| formula | system | functional | remark | result |
|---|---|---|---|---|
| amorphous Ga-Zn mixed oxide with a molar Ga-to-Zn ratio of 1:5 | O atom (neighbours Zn at 2.00 Å (which has 4 O), Zn at 2.01 Å (4 O), Zn at 2.05 Å (4 O), Zn at 2.06 Å (4 O); 2.86 Å from the defect) at an O vacancy (charge +2; the missing O was bonded to 1 Ga and 3 Zn; nearest metals Zn at 2.2 Å, Zn at 2.4 Å, Zn at 2.8 Å, Ga at 2.9 Å and Ga at 3.1 Å), convolved with a 1 eV broadening function, energies calibrated on the observed peak of ZnO | r2SCAN with half a core hole | not checked against measurements; a learned potential made the glass; includes a lasting rearrangement of the glass | O K-edge XAS peak cross-section (1st of 3 peaks) 1.17 Mb; oxygen K-edge photoabsorption cross section at peak 2 of 3 0.91 Mb; O K-edge XAS peak height (absolute cross section, 3rd of 3 peaks) 0.60 Mb |
| a-InGaZnO4 at a low density of 5.24 g/cm³ | O atom (neighbours Ga at 1.91 Å (which has 5 O), In at 2.03 Å (5 O), In at 2.15 Å (7 O), In at 2.51 Å (6 O)), quenched structure 2, no defects, broadening of 1 eV, energy axis shifted so the ZnO peak matches experiment | LAK with a full core hole on r2SCAN geometries | not checked against measurements; a learned potential made the glass | O K-edge XAS peak cross-section (1st of 3 peaks) 1.18 Mb; oxygen K-edge photoabsorption cross section at peak 2 of 3 0.66 Mb; O K-edge XAS peak height (absolute cross section, 3rd of 3 peaks) 0.42 Mb |
| amorphous In-Zn oxide (In:Zn = 2:1) | O atom (neighbours In at 2.04 Å (which has 6 O), In at 2.05 Å (5 O), In at 2.11 Å (5 O)), defect-free, quenched sample 8, 1 eV broadening, energy scale calibrated to ZnO's measured peak | LAK with a full core hole on r2SCAN geometries | not checked against measurements; a learned potential made the glass | O K-edge XAS peak cross-section (1st of 2 peaks) 0.74 Mb; oxygen K-edge photoabsorption cross section at peak 2 of 2 0.96 Mb |
| amorphous Ga-Zn oxide (Ga:Zn = 2:1) | O atom (neighbours Ga at 1.83 Å (which has 4 O), Ga at 1.87 Å (4 O), Zn at 2.00 Å (4 O)), defect-free, quenched sample 5, 1 eV broadening, energy scale calibrated to ZnO's measured peak | r2SCAN with half a core hole | not checked against measurements; a learned potential made the glass | O K-edge XAS peak cross-section (1st of 4 peaks) 1.21 Mb; oxygen K-edge photoabsorption cross section at peak 2 of 4 1.44 Mb; O K-edge XAS peak height (absolute cross section, 3rd of 4 peaks) 0.69 Mb; O K-edge NEXAFS peak height (absolute cross section, 4th of 4 peaks) 0.42 Mb |
| amorphous In-Zn mixed oxide with a molar In-to-Zn ratio of 1:3 | O atom (neighbours Zn at 1.90 Å (which has 4 O), Zn at 1.98 Å (4 O), Zn at 2.04 Å (4 O), Zn at 2.05 Å (5 O)), quenched structure 5, no defects, broadening of 1 eV, energy axis shifted so the ZnO peak matches experiment | r2SCAN with half a core hole | not checked against measurements; a learned potential made the glass | O K-edge XAS peak cross-section (1st of 3 peaks) 1.11 Mb; oxygen K-edge photoabsorption cross section at peak 2 of 3 0.71 Mb; O K-edge XAS peak height (absolute cross section, 3rd of 3 peaks) 0.49 Mb |
| amorphous In-Ga-Zn oxide (In:Ga:Zn = 2:3:1) | O atom (neighbours Ga at 1.85 Å (which has 4 O), Zn at 2.11 Å (5 O), In at 2.13 Å (6 O), In at 2.24 Å (6 O)), defect-free, quenched sample 3, 1 eV broadening, energy scale calibrated to ZnO's measured peak | r2SCAN with a full core hole | not checked against measurements; a learned potential made the glass | O K-edge XAS peak cross-section (1st of 2 peaks) 1.11 Mb; oxygen K-edge photoabsorption cross section at peak 2 of 2 0.81 Mb |
| amorphous In-Ga-Zn oxide (In:Ga:Zn = 2:2:1) | O atom (of a hydroxyl; neighbours Zn at 1.99 Å (which has 4 O), In at 2.15 Å (6 O); H at 0.986 Å; 0.99 Å from the defect) at interstitial H (charge +1; as a hydroxyl; nearest metals Zn at 2.3 Å, Zn at 2.5 Å, In at 2.7 Å, Ga at 2.9 Å and Ga at 3.0 Å), 1 eV broadening, energy scale calibrated to ZnO's measured peak | r2SCAN with half a core hole | not checked against measurements; a learned potential made the glass; includes a lasting rearrangement of the glass | O K-edge XAS peak cross-section (1st of 3 peaks) 0.61 Mb; oxygen K-edge photoabsorption cross section at peak 2 of 3 0.88 Mb; O K-edge XAS peak height (absolute cross section, 3rd of 3 peaks) 1.40 Mb |
| amorphous Ga-Zn oxide (Ga:Zn = 1:1) | O atom (neighbours Ga at 1.84 Å (which has 4 O), Ga at 1.87 Å (4 O), Zn at 1.95 Å (4 O)), defect-free, quenched sample 2, 1 eV broadening, energy scale calibrated to ZnO's measured peak | LAK with a full core hole on r2SCAN geometries | not checked against measurements; a learned potential made the glass | O K-edge XAS peak cross-section (1st of 2 peaks) 1.22 Mb; oxygen K-edge photoabsorption cross section at peak 2 of 2 0.90 Mb |
| amorphous In-Zn oxide (In:Zn = 1:2) | O atom (neighbours Zn at 1.97 Å (which has 4 O), Zn at 1.99 Å (5 O), Zn at 2.11 Å (4 O), In at 2.15 Å (6 O)), defect-free, quenched sample 5, 1 eV broadening, energy scale calibrated to ZnO's measured peak | r2SCAN with half a core hole | not checked against measurements; a learned potential made the glass | O K-edge XAS peak cross-section (1st of 2 peaks) 1.01 Mb; oxygen K-edge photoabsorption cross section at peak 2 of 2 1.14 Mb |
| amorphous Ga-Zn mixed oxide with a molar Ga-to-Zn ratio of 1:2 | O atom (neighbours Ga at 1.80 Å (which has 4 O), Ga at 1.89 Å (4 O), Zn at 1.98 Å (4 O)), quenched structure 3, no defects, broadening of 1 eV, energy axis shifted so the ZnO peak matches experiment | LAK with a full core hole on r2SCAN geometries | not checked against measurements; a learned potential made the glass | O K-edge XAS peak cross-section (1st of 2 peaks) 1.15 Mb; oxygen K-edge photoabsorption cross section at peak 2 of 2 0.41 Mb |
| amorphous In-Ga mixed oxide with a molar In-to-Ga ratio of 2:1 | O atom (neighbours Ga at 1.89 Å (which has 4 O), In at 2.11 Å (5 O), In at 2.21 Å (6 O), In at 2.41 Å (6 O)), quenched structure 3, no defects, broadening of 1 eV, energy axis shifted so the ZnO peak matches experiment | LAK with a full core hole on r2SCAN geometries | not checked against measurements; a learned potential made the glass | O K-edge XAS peak cross-section (1st of 3 peaks) 1.09 Mb; oxygen K-edge photoabsorption cross section at peak 2 of 3 0.47 Mb; O K-edge XAS peak height (absolute cross section, 3rd of 3 peaks) 0.91 Mb |
| amorphous oxide with a metal composition of In:Ga:Zn = 4:1:1 | O atom (neighbours Ga at 1.89 Å (which has 5 O), In at 2.07 Å (5 O), In at 2.24 Å (5 O)), quenched structure 5, no defects, broadening of 1 eV, energy axis shifted so the ZnO peak matches experiment | LAK with a full core hole on r2SCAN geometries | not checked against measurements; a learned potential made the glass | O K-edge XAS peak cross-section (1st of 3 peaks) 0.91 Mb; oxygen K-edge photoabsorption cross section at peak 2 of 3 0.67 Mb; O K-edge XAS peak height (absolute cross section, 3rd of 3 peaks) 0.44 Mb |
| amorphous oxide with a metal composition of In:Ga:Zn = 1:3:6 | O atom (neighbours Ga at 1.87 Å (which has 4 O), Zn at 1.96 Å (4 O), Zn at 2.03 Å (4 O), Zn at 2.04 Å (4 O)), quenched structure 7, no defects, broadening of 1 eV, energy axis shifted so the ZnO peak matches experiment | r2SCAN with a full core hole | not checked against measurements; a learned potential made the glass | O K-edge XAS peak cross-section (1st of 3 peaks) 1.02 Mb; oxygen K-edge photoabsorption cross section at peak 2 of 3 1.13 Mb; O K-edge XAS peak height (absolute cross section, 3rd of 3 peaks) 0.50 Mb |
| amorphous Ga2O3 (a-Ga2O3) | O atom (of a hydroxyl; neighbours Ga at 1.86 Å (which has 4 O), Ga at 1.95 Å (5 O); H at 1.009 Å; 1.01 Å from the defect) at interstitial H (charge +1; as a hydroxyl; nearest metals Ga at 2.4 Å, Ga at 2.4 Å, Ga at 2.6 Å, Ga at 2.7 Å and Ga at 3.4 Å), convolved with a 1 eV broadening function, energies calibrated on the observed peak of ZnO | r2SCAN with half a core hole | not checked against measurements; a learned potential made the glass | O K-edge XAS peak cross-section (1st of 3 peaks) 1.08 Mb; oxygen K-edge photoabsorption cross section at peak 2 of 3 1.40 Mb; O K-edge XAS peak height (absolute cross section, 3rd of 3 peaks) 1.26 Mb |
| amorphous In-Zn oxide (In:Zn = 1:5) | O atom (neighbours Zn at 1.91 Å (which has 2 O), Zn at 2.00 Å (4 O), Zn at 2.09 Å (4 O), In at 2.24 Å (6 O); 2.84 Å from the defect) at an O vacancy (charge 0; the missing O was bonded to 1 In and 3 Zn; nearest metals Zn at 1.3 Å, Zn at 1.5 Å, Zn at 2.1 Å, In at 2.6 Å and In at 3.4 Å), 1 eV broadening, energy scale calibrated to ZnO's measured peak | r2SCAN with a full core hole | not checked against measurements; a learned potential made the glass; includes a lasting rearrangement of the glass | O K-edge XAS peak cross-section (1st of 4 peaks) 1.19 Mb; oxygen K-edge photoabsorption cross section at peak 2 of 4 0.83 Mb; O K-edge XAS peak height (absolute cross section, 3rd of 4 peaks) 0.50 Mb; O K-edge NEXAFS peak height (absolute cross section, 4th of 4 peaks) 0.41 Mb |
| amorphous oxide with a metal composition of In:Ga:Zn = 2:1:3 | O atom (neighbours Zn at 1.95 Å (which has 4 O), Zn at 1.98 Å (4 O), Zn at 1.98 Å (4 O), Zn at 2.04 Å (4 O)), quenched structure 4, no defects, broadening of 1 eV, energy axis shifted so the ZnO peak matches experiment | r2SCAN with a full core hole | not checked against measurements; a learned potential made the glass | O K-edge XAS peak cross-section (1st of 3 peaks) 0.76 Mb; oxygen K-edge photoabsorption cross section at peak 2 of 3 1.14 Mb; O K-edge XAS peak height (absolute cross section, 3rd of 3 peaks) 0.41 Mb |
| amorphous oxide with a metal composition of In:Ga:Zn = 2:1:2 | O atom (neighbours Zn at 2.00 Å (which has 4 O), Zn at 2.08 Å (6 O), In at 2.11 Å (5 O), In at 2.16 Å (5 O); 2.46 Å from the defect) at an O vacancy (charge +2; the missing O was bonded to 2 In and 1 Zn; nearest metals In at 2.3 Å, Zn at 2.6 Å, Zn at 2.8 Å, In at 2.9 Å and Zn at 3.2 Å), convolved with a 1 eV broadening function, energies calibrated on the observed peak of ZnO | LAK with a full core hole on r2SCAN geometries | not checked against measurements; a learned potential made the glass | O K-edge XAS peak cross-section (1st of 2 peaks) 0.95 Mb; oxygen K-edge photoabsorption cross section at peak 2 of 2 0.68 Mb |
| amorphous In2O3 | O atom (neighbours In at 2.15 Å (which has 5 O), In at 2.16 Å (5 O), In at 2.27 Å (4 O), In at 2.33 Å (6 O); 2.94 Å from the defect) at an O vacancy (charge 0; the missing O was bonded to 3 In; nearest metals In at 1.9 Å, In at 2.0 Å, In at 2.3 Å, In at 2.5 Å and In at 3.4 Å), 1 eV broadening, energy scale calibrated to ZnO's measured peak | LAK with a full core hole on r2SCAN geometries | not checked against measurements; a learned potential made the glass; it may ionize in a larger cell; includes a lasting rearrangement of the glass | O K-edge XAS peak cross-section (1st of 3 peaks) 0.97 Mb; oxygen K-edge photoabsorption cross section at peak 2 of 3 0.78 Mb; O K-edge XAS peak height (absolute cross section, 3rd of 3 peaks) 0.74 Mb |
| amorphous In-Ga mixed oxide with a molar In-to-Ga ratio of 1:2 | O atom (neighbours Ga at 1.93 Å (which has 4 O), In at 2.17 Å (5 O), In at 2.25 Å (5 O), In at 2.37 Å (6 O)), quenched structure 4, no defects, broadening of 1 eV, energy axis shifted so the ZnO peak matches experiment | LAK with a full core hole on r2SCAN geometries | not checked against measurements; a learned potential made the glass | O K-edge XAS peak cross-section (1st of 3 peaks) 1.38 Mb; oxygen K-edge photoabsorption cross section at peak 2 of 3 0.92 Mb; O K-edge XAS peak height (absolute cross section, 3rd of 3 peaks) 0.80 Mb |
| amorphous In-Ga mixed oxide with a molar In-to-Ga ratio of 1:5 | O atom (neighbours Ga at 1.77 Å (which has 4 O), Ga at 1.82 Å (3 O); 2.96 Å from the defect) at an O vacancy (charge 0; the missing O was bonded to 3 Ga; nearest metals Ga at 1.5 Å, Ga at 1.5 Å, Ga at 3.4 Å, Ga at 3.7 Å and Ga at 3.7 Å), convolved with a 1 eV broadening function, energies calibrated on the observed peak of ZnO | r2SCAN with half a core hole | not checked against measurements; a learned potential made the glass; includes a lasting rearrangement of the glass | O K-edge XAS peak cross-section (1st of 5 peaks) 0.80 Mb; oxygen K-edge photoabsorption cross section at peak 2 of 5 0.78 Mb; O K-edge XAS peak height (absolute cross section, 3rd of 5 peaks) 0.86 Mb; O K-edge NEXAFS peak height (absolute cross section, 4th of 5 peaks) 0.70 Mb; O K-edge NEXAFS peak height (absolute cross section, 5th of 5 peaks) 0.57 Mb |
| amorphous oxide with a metal composition of In:Ga:Zn = 1:2:1 | O atom (neighbours Ga at 1.95 Å (which has 4 O), Ga at 1.95 Å (4 O), In at 2.25 Å (5 O), Zn at 2.32 Å (4 O); 1.58 Å from the defect) at an O vacancy (charge +2; the missing O was bonded to 1 In, 1 Ga and 1 Zn; nearest metals Ga at 1.9 Å, Zn at 2.1 Å, In at 3.0 Å, In at 3.1 Å and In at 3.4 Å), convolved with a 1 eV broadening function, energies calibrated on the observed peak of ZnO | LAK with a full core hole on r2SCAN geometries | not checked against measurements; a learned potential made the glass; the structure isn't a minimum in HSE06; includes a lasting rearrangement of the glass | O K-edge XAS peak cross-section (1st of 3 peaks) 1.20 Mb; oxygen K-edge photoabsorption cross section at peak 2 of 3 0.80 Mb; O K-edge XAS peak height (absolute cross section, 3rd of 3 peaks) 0.43 Mb |
| amorphous Ga-Zn mixed oxide with a molar Ga-to-Zn ratio of 5:1 | O atom (neighbours Ga at 1.95 Å (which has 5 O), Ga at 1.97 Å (5 O), Ga at 2.09 Å (5 O), Zn at 2.21 Å (5 O)), quenched structure 1, no defects, broadening of 1 eV, energy axis shifted so the ZnO peak matches experiment | LAK with a full core hole on r2SCAN geometries | not checked against measurements; a learned potential made the glass | O K-edge XAS peak cross-section (1st of 3 peaks) 1.10 Mb; oxygen K-edge photoabsorption cross section at peak 2 of 3 0.81 Mb; O K-edge XAS peak height (absolute cross section, 3rd of 3 peaks) 0.68 Mb |
| amorphous In-Ga-Zn oxide (In:Ga:Zn = 1:1:2) | mean spectrum of 8 random O atoms, defect-free, quenched sample 8, 1 eV broadening, energy scale calibrated to ZnO's measured peak | r2SCAN with a full core hole | not checked against measurements; a learned potential made the glass | O K-edge XAS peak cross-section (1st of 2 peaks) 0.85 Mb; oxygen K-edge photoabsorption cross section at peak 2 of 2 0.78 Mb |
| amorphous oxide with a metal composition of In:Ga:Zn = 3:1:2 | O atom (neighbours Ga at 1.86 Å (which has 4 O), Zn at 1.86 Å (4 O), In at 2.18 Å (6 O)), quenched structure 6, no defects, broadening of 1 eV, energy axis shifted so the ZnO peak matches experiment | LAK with a full core hole on r2SCAN geometries | not checked against measurements; a learned potential made the glass | O K-edge XAS peak cross-section (1st of 2 peaks) 1.14 Mb; oxygen K-edge photoabsorption cross section at peak 2 of 2 0.75 Mb |